1. CrSBr (chromium thiobromide) (Pmmn, no. 59), neutral S vacancy defect (Vac_S), 36-atom cell: DFT (LDA) calculated energy gap between occupied and unoccupied states 0.000 eV
2. CdMgS2 (P3m1, no. 156), neutral S vacancy defect (Vac_S) (next to 3 Cd and 1 Mg), 36-atom cell: DFT-PBE mean outward relaxation of the nearest neighbours around the defect -0.102 Å, displacement d_max of the most displaced host atom 1.146 Å